[PBEsol] NbSb5O6 (space group I4/mmm) (remark: doubtful: the cell and its end members may not have kept one structure): E_mix (ref. NbO and SbO, both Pm-3m) = 39.11 meV/atom